Relaxed structures from a DFT study of gaseous AsMe2(SiMe3); name: dimethyl(trimethylsilyl)arsine

They can include metastable forms and fragments. An ion may have rearranged or come apart. Learned potentials proposed many of the starting structures.

The neutral form of AsMe2(SiMe3) (1 As, 5 C, 15 H and 1 Si atoms, singlet), relaxed in ωB97X-D3(BJ):
22
pbc="F F F"
As -0.57 -1.609 -0.36
C -0.69 -1.006 -2.228
H -1.047 0.032 -2.306
H 0.3 -1.082 -2.702
H -1.382 -1.662 -2.776
C -2.334 -0.977 0.24
H -2.538 0.052 -0.09
H -2.384 -1.019 1.338
H -3.111 -1.641 -0.163
C 2.41 0.058 -0.267
Si 0.685 0.196 0.454
C 0.749 0.048 2.321
C -0.061 1.851 -0.016
H 2.389 0.139 -1.365
H 3.061 0.86 0.117
H 2.869 -0.909 -0.007
H -0.26 0.112 2.76
H 1.358 0.856 2.759
H 1.189 -0.915 2.625
H -0.127 1.971 -1.109
H 0.564 2.672 0.373
H -1.072 1.973 0.403

The cation of AsMe2(SiMe3) (1 As, 5 C, 15 H and 1 Si atoms, charge +1, doublet), relaxed in ωB97X-D3(BJ):
22
pbc="F F F"
As -0.667 -1.148 -0.426
C -0.769 -1.129 -2.343
H -1.243 -0.187 -2.661
H 0.241 -1.198 -2.77
H -1.379 -1.975 -2.689
C -2.474 -1.088 0.216
H -2.937 -0.148 -0.124
H -2.481 -1.129 1.313
H -3.04 -1.937 -0.193
C 2.466 0.07 -0.26
Si 0.85 0.442 0.56
C 0.766 0.068 2.37
C 0.088 2.062 0.069
H 2.413 0.19 -1.353
H 3.223 0.781 0.111
H 2.82 -0.946 -0.029
H -0.254 0.181 2.769
H 1.411 0.781 2.909
H 1.127 -0.947 2.596
H 0.049 2.191 -1.023
H 0.715 2.874 0.476
H -0.924 2.189 0.482

The neutral form of AsMe(SiMe3) (1 As, 4 C, 12 H and 1 Si atoms, doublet), relaxed in ωB97X-D3(BJ):
18
pbc="F F F"
As 1.466 0.941 1.31
C 2.179 -0.892 1.409
H 1.446 -1.559 1.889
H 3.103 -0.9 2.002
H 2.396 -1.285 0.405
C -1.374 -0.928 0.623
Si -0.312 0.421 -0.131
C -1.328 1.975 -0.377
C 0.361 -0.167 -1.78
H -2.233 -1.15 -0.033
H -0.804 -1.861 0.755
H -1.767 -0.626 1.606
H -2.174 1.786 -1.059
H -0.717 2.783 -0.81
H -1.736 2.337 0.58
H 0.971 -1.077 -1.666
H -0.467 -0.403 -2.469
H 0.988 0.605 -2.253

The cation of AsMe(SiMe3) (1 As, 4 C, 12 H and 1 Si atoms, charge +1, singlet), relaxed in ωB97X-D3(BJ):
18
pbc="F F F"
As 1.736 -0.045 0.7
C 1.885 1.81 0.097
H 2.818 1.902 -0.477
H 1.966 2.442 0.994
H 1.043 2.155 -0.515
C -1.17 -1.954 1.016
Si -0.485 -0.318 0.538
C -1.675 0.969 -0.021
C 0.992 -0.847 -1.066
H -1.886 -2.329 0.269
H -0.378 -2.7 1.178
H -1.717 -1.832 1.968
H -2.462 0.531 -0.653
H -1.198 1.803 -0.554
H -2.165 1.381 0.879
H -0.078 -0.794 -1.41
H 1.51 -0.267 -1.841
H 1.267 -1.907 -1.103

The anion of AsMe(SiMe3) (1 As, 4 C, 12 H and 1 Si atoms, charge -1, singlet), relaxed in ωB97X-D3(BJ):
18
pbc="F F F"
As 1.468 0.959 1.391
C 2.242 -0.9 1.403
H 1.539 -1.652 1.797
H 3.125 -0.895 2.064
H 2.578 -1.227 0.405
C -1.43 -0.9 0.573
Si -0.23 0.447 -0.035
C -1.305 1.974 -0.371
C 0.306 -0.187 -1.749
H -2.21 -1.133 -0.175
H -0.88 -1.831 0.794
H -1.919 -0.576 1.507
H -2.133 1.741 -1.064
H -0.699 2.781 -0.814
H -1.737 2.355 0.569
H 0.943 -1.082 -1.644
H -0.559 -0.455 -2.384
H 0.901 0.583 -2.267
